| Crystal | Symmetry | Theory | Remark | Energy relative to the ordered P3m1 structure [meV per atom] |
|---|---|---|---|---|
| ordered WS1.5Se0.5 | #164 | GFN1-xTB (tight binding) | doubtful: it relaxed to a cell whose proportions differ from the given one's by over 8% | 4.253 |